Calculated properties

Compound	Space group	Case	Theory	Remark	Highest-frequency Γ mode without LO–TO splitting [cm-1]
alpha-PbCsBr3	-	(111) in-plane biaxial strain of +1.5%	DFT (PBEsol)	without LO-TO splitting	99
Fe4Ni3	C2/m	-	PET-OMat-S (machine-learned potential)	without LO-TO splitting	279